Q: What does r2SCAN give for the (110) surface of Sc5Co4Pd6Al4Sb (I-4)?
A: The E_vac − E_F is 3.80 eV.

Task: estimate the r2SCAN result for the (101) surface of Ti2P (Pnma).
Answer: E_vac − E_F 4.02 eV